Calculated properties

Compound; Space group; Case; Theory; Remark; Result
Ca₃SeC₃; P-6m2, no. 187; +2% biaxial (0001) strain at constant perpendicular cell length; DD-RSH-CAM; -; calculated direct band gap 2.893 eV
Cd₆TeSe₅; Cm, no. 8; -; SCAN+rVV10; doubtful: it includes the strain energy of another functional's geometry; ΔEf -0.62 eV atom⁻¹
YWO₄; Cmmm, no. 65; (001)-plane biaxial strain: -2%; PBEsol; -; average volume per atom 12.5 Å3/atom
Sr2Sn4TeS5; C2; -; revTPSS; -; calculated electronic band gap 0.92 eV
Sr₂AlAu; Amm2, no. 38; -; HSEsol; -; "density of electronic states g(E) within roughly 0.2 eV on either side of the Fermi level 0.607 states/eV per atom; mean carrier speed at the Fermi energy 4.926 10⁵ m/s"
Ge₃Sc₂SeTe₅; R3m, no. 160; -; HSE03; -; density of electronic states g(E) within roughly 0.4 eV on either side of the Fermi level 0.160 states/eV per atom
NaTi₂BiO₆; R3, no. 146; -; r²SCAN; without LO-TO splitting; highest phonon wavenumber at q = 0 (without LO–TO splitting) 817 1/cm
Na₂CuSbS₄; I-42m, no. 121; -; HSE06; -; calculated direct band gap 1.992 eV